Calculated properties

CdZnTe2 (P3m1) by DFT-PBE -> formation energy -0.4 eV atom⁻¹
r-BN, free-standing 2D crystal, N = 4 layers by r²SCAN+rVV10 (remark: doubtful) -> E_vac − E_CBM 1.5 eV [experiment: BN (cubic, F-43m): electron affinity = -0.3 eV]
rhombohedral Al₂YLaO₆ (R32) by DFT (LDA) -> theoretical E_g 4.6 eV
CuAu-ordered In₀.₅Ga₀.₅Sb, Cd-on-In substitution (CdIn), 25% Cd-doped by PBE+D3(BJ) -> theoretical HOMO-LUMO gap 0.000 eV